Mg-MOF-74 with Cd substituted at 3 of the six metal sites and F on the linker rings
functional: PBE-D4
PH3 binding energy: 82.3 kJ mol⁻¹
ρ_calc: 1.30 g cm⁻³
diameter of the largest sphere that fits in the pores: 11.8 Å
pore limiting diameter: 10 Å

MOF-74(Mg) with Mg occupying 1 out of 6 metal positions and Cl on the aromatic rings
functional: PBE-D3
PH3 binding energy: 68.1 kJ mol⁻¹
CO2 binding energy: 47.9 kJ mol⁻¹
diameter of the largest sphere that fits in the pores: 9.99 Å
pore limiting diameter: 8.6 Å

Cd-MOF-74 with Mg substituted at 1 of the six metal sites and H on the linker rings
functional: r2SCAN-D4
PH3 binding energy: 72.2 kJ mol⁻¹
CO2 binding energy: 46.5 kJ mol⁻¹
pore limiting diameter: 11 Å

MOF-74(Zn) with Zn occupying 3 out of 6 metal positions and N on the aromatic rings
functional: the DFT code (rVV10)
PH3 binding energy: 70.0 kJ mol⁻¹
CO2 binding energy: 40.8 kJ mol⁻¹
diameter of the largest sphere that fits in the pores: 11.4 Å
pore limiting diameter: 11 Å